{"compound": "PrY2H6", "space_group": "Immm", "method": "r2SCANh", "volume [Å³/atom]": 13}
{"compound": "Ir2MnGa", "space_group": "P4/mmm, no. 123", "method": "GGA-PBEsol", "volume [Å³/atom]": 13}
{"compound": "Ba2Sn2Te", "space_group": "I4/mmm, no. 139", "method": "r²SCAN", "energy of formation [eV/atom]": -1.1}
{"compound": "TiNb3Be2B6", "space_group": "P6/mmm", "system": "(20-21) surface", "method": "r²SCAN", "surface energy [J/m2]": 3.0}